{"compound": "two-atom system of uncharged Cu and I in free space", "system": "collision treated classically, repulsive wall only, lowest state found, as a function of relative translational energy", "method": "scalar-relativistic PBE0", "remark": "not checked against measurements", "transport cross section at 100 eV [Å²]": 4.32, "transport cross section at 300 eV [Å²]": 2.81, "transport cross section at 1000 eV [Å²]": 1.58, "transport cross section at 3000 eV [Å²]": 0.832}